DFT results

* In4SbTe3 (space group No. 139): linear response in LDA largest Stoner factor 0.23
* NiAs-type scandium monotelluride (space group No. 194): linear response in LDA largest Stoner factor 0.45
* CoNi2Sn4 (space group C2/m): linear response in LDA largest Stoner factor 0.69